Calculated properties

crystal	space group	case	expt.	method	remark	mean electron effective mass [m_e]
antifluorite Rb2S	Fm-3m	-	-	r2SCAN+rVV10	-	0.35
AlCdGaS$_4$	I$\bar{4}$, no. 82	-	-	GGA-PBEsol	-	0.23
ClNa	-	external pressure of 2 GPa	-	GGA-PBE	-	0.40
B1 PbSe	-	under uniaxial strain of +3.6% in the [001] direction	unstrained PbSe (Fm-3m): electron mass 0.07 m_e (300 K)	GGA-PBEsol	doubtful: the gap is so narrow that the bands may be inverted	0.11
GaP	-	-	electron mass 0.35 m_e (zincblende)	GGA-PBEsol	-	0.32
loellingite As$_2$Fe	-	+3% [100] uniaxial strain, lateral dimensions fixed	-	r²SCAN	-	1.24
cubic BP	-	external pressure of 20 GPa	BP (zincblende, F-43m) at ambient pressure: electron mass 0.67 m_e (300 K)	GGA-PBE	-	0.31
CaMg2P2	P-3m1	-	-	GGA-PBEsol	-	0.39
c-AsB	-	+2.4% biaxial strain in (001), no Poisson relaxation	-	LDA	-	0.31
rock-salt BaTe	Fm-3m	+2% biaxial strain in the (110) plane	-	WC	doubtful	0.36
CCaN$_2$	R$\bar{3}$m, no. 166	biaxially strained by -0.8% in the (0001) plane	-	GGA-PBEsol	-	0.60
C$_2$GeSi	P$\bar{6}$m2, no. 187	under uniaxial strain of -1% in the [1$\bar{1}$00] direction	-	r2SCAN+D3(BJ)	-	0.46
CGe	R$\bar{3}$m, no. 166	+3% [1$\bar{1}$00] uniaxial strain, lateral dimensions fixed	-	GFN1-xTB (tight binding)	-	0.12
AsO$_8$PY$_2$	I$\bar{4}$m2, no. 119	-	-	rSCAN	-	0.65
AsFeNb	F$\bar{4}$3m, no. 216	-	-	GGA-PBEsol	-	0.29
wurtzite BeO	P6$_3$mc, no. 186	-	-	GGA-PBE	-	0.55